Mg2ScTaO6 [Pmm2] by MACE-MPA-0 (machine-learned potential) → cell volume per atom 14.0 Å³/atom